Computed values

GaSc$_{2}$P (#63) | r²SCAN | bulk modulus B$_{0}$: 88 GPa
Sc2SiI2 (R-3m) | r2SCAN+D4 | bulk modulus B$_{0}$: 28 GPa
Mo$_{3}$Ca$_{2}$O$_{8}$ (#2) | r2SCAN+U | bulk modulus B$_{0}$: 125 GPa
GaBa$_{2}$GeN (#11) | r2SCAN+rVV10 | bulk modulus B$_{0}$: 46 GPa
Er$_{2}$EuS$_{4}$ (#62) | r²SCAN | bulk modulus B$_{0}$: 66 GPa
MnZrSi$_{2}$ (#71) | r²SCAN | bulk modulus B$_{0}$: 134 GPa
NbGaI$_{8}$ (#12) | r2SCAN+U | bulk modulus B$_{0}$: 6 GPa
Ho2Ta2C3 (C2/m) | r²SCAN | bulk modulus B$_{0}$: 167 GPa
Cu3Pt3S8 (R-3m) | r²SCAN | bulk modulus B$_{0}$: 59 GPa
AlInCu$_{2}$S$_{4}$ (#82) | r²SCAN | bulk modulus B$_{0}$: 80 GPa
TaW7 (P4/mmm) | r2SCAN+rVV10 | bulk modulus B$_{0}$: 313 GPa
ZrSiO$_{3}$ (#148) | r2SCAN+U+rVV10 | bulk modulus B$_{0}$: 118 GPa
GaSm$_{3}$O$_{6}$ (#36) | r2SCAN+rVV10 | bulk modulus B$_{0}$: 149 GPa
SnRh$_{4}$Sb (#31) | r²SCAN | bulk modulus B$_{0}$: 191 GPa
ScCuBa$_{2}$O$_{4}$ (#123) | r2SCAN+U+rVV10 | bulk modulus B$_{0}$: 100 GPa
thallium(I) orthoborate (Tl$_{3}$BO$_{3}$) (#176) | r2SCAN+rVV10 | bulk modulus B$_{0}$: 29 GPa
Rh$_{4}$Sc$_{3}$Li (#166) | r²SCAN | bulk modulus B$_{0}$: 136 GPa
Al$_{3}$Ca$_{3}$N$_{5}$ (#2) | r²SCAN | bulk modulus B$_{0}$: 123 GPa
MgAg$_{2}$GeS$_{4}$ (#82) | r2SCAN+rVV10 | bulk modulus B$_{0}$: 64 GPa
ScBiCa$_{2}$O$_{6}$ (#14) | r²SCAN | bulk modulus B$_{0}$: 146 GPa
CdPb$_{3}$Se$_{4}$ (#166) | r2SCAN+rVV10 | bulk modulus B$_{0}$: 59 GPa
padmaite (PdBiSe) | r2SCAN+rVV10 | bulk modulus B$_{0}$: 92 GPa
ScBiSe$_{3}$ (#62) | r2SCAN+rVV10 | bulk modulus B$_{0}$: 40 GPa
Cd2Sn2Sb3P (C2) | r2SCAN+rVV10 | bulk modulus B$_{0}$: 49 GPa